HgB2SnO6 in No. 148; HSEsol; effective mass of electrons 0.45 m₀